| Crystal | Symmetry | Method | Remark | E<sub>form</sub> [eV/atom] |
|---|---|---|---|---|
| SnSi | Pmma, #51 | PW91 | doubtful: it includes the strain energy of another functional's geometry | 0.16 |
| RbAuS | Cmcm, #63 | SevenNet-l3i5 (machine-learned potential) | - | -0.78 |